Computed values

- clean (111) surface of copper in comparison with amorphous Al2O3 bearing 7.2 OH per square nanometer, initial uptake of bis(cyclopentadienyl)cobalt with no inhibitor, under 10 Pa of precursor: transition-state theory on r2SCAN+rVV10 (no better than guessing on published processes) (remark: this method missed its lab check on sticking probabilities; first steps on ideal surfaces, not a film's selectivity; one patch of a glass that a learned potential made; the slab has a lower form; this approach missed its lab check on selectivity; uptake on Cu(111) may be too high) log10 of the uptake rate on Cu(111) over that on Al2O3 (150 °C) 7.3, log10 of the uptake rate on Cu(111) over that on Al2O3 (250 °C) 5.3, log10 of the uptake rate on Cu(111) over that on Al2O3 (350 °C) 4.2